| formula | system | functional | remark | log10 of the equilibrium fractional coverage by the intact molecule, ignoring reactions (250 °C) |
|---|---|---|---|---|
| model SiOCH: methylated a-SiO2, 2.8 Si-CH3 nm⁻², 1.4 OH nm⁻² | tetrakis(dimethylamido)titanium adsorbed, A = 1.45 nm², P = 10 Pa | transition-state theory on optB88-vdW//r²SCAN+rVV10 | not checked against measurements; one patch of a glass that a learned potential made; the slab may have a lower form | -4.9 |